First-principles data

Task: estimate the SevenNet-l3i5 (machine-learned potential) result for BaAuSi in P-6m2.
Answer: formation energy per atom -0.6 eV/atom

Q: What does hybrid DFT (HSE06) give for TlSnBi in P3m1 (remark: doubtful: it includes the strain energy of another functional's geometry)?
A: The formation energy per atom is 0.1 eV/atom.